First-principles data

surface reaction SiFI(a) → SiI(a) + F(a) on the Si termination of hexagonal MoSi2(10-11) by rev-vdW-DF2 (remark: not checked against measurements; the surface itself rearranges) → reaction energy (each species adsorbed separately) -0.08 eV
reaction Al(N(CH3)2)2(CH3)* → Al(N(CH3)2)2* + CH3* on Al-terminated Al3Ti(110) by RPBE//rev-vdW-DF2 (remark: this method puts whole depositions too far uphill) → reaction energy (each species adsorbed separately) 0.11 eV
bare α-quartz SiO2(0001), closed by siloxane bridges, reaction HfCl4 → HfCl3* + Cl* (dissociative adsorption), A = 1.44 nm² per surface cell by ωB97M-V//r2SCAN+rVV10 (remark: not checked against measurements; may be largely strain) → reaction energy (from the separated reactants to the product) 3.02 eV
surface reaction CH2C(O)CHC(CH)O(ads) + O(ads) → CH2C(O)CHC(C)O(ads) + OH(ads) on Ru(0001) by rev-vdW-DF2 (remark: not checked against measurements) → reaction energy (each species adsorbed separately) 0.53 eV
bare (100) face of TiN, reaction Mo(cht)(CO)3 → C10H7MoO3* + H* (by C-H scission, on the surface's metal atoms; Mo(cht)(CO)3 = tricarbonyl(cycloheptatriene)molybdenum), A = 1.16 nm² per cell by RPBE//r2SCAN+rVV10 (remark: not checked against measurements) → reaction energy (from the separated reactants to the adsorbed products) 1.30 eV
H-transfer step from adsorbed CH3NH to the Mo(321) surface, CH3NH* → CH2NH* + H* by r2SCAN+rVV10//rev-vdW-DF2 (remark: not checked against measurements) → reaction energy (each species adsorbed separately) -0.34 eV
the reaction SiH3SiH* → SiH3* + SiH* on Si-terminated NbSi2(10-12) by optB88-vdW//rev-vdW-DF2 (remark: not checked against measurements) → reaction energy (each species adsorbed separately) -0.50 eV
the reaction acac* → CH3C(O)CHC(CH2)O* + H* on Co/Si-terminated CoSi(100), acac: acetylacetonate by RPBE//rev-vdW-DF2 (remark: not checked against measurements) → reaction energy (each species adsorbed separately) 0.13 eV